With DFT (LDA), we obtain for Sn$_{3}$SiGe$_{5}$C$_{9}$ (space group P31m) an energy of mixing from SnSi2C3 and SnGe2C3 in the P3m1 structure of -0.725 meV/atom.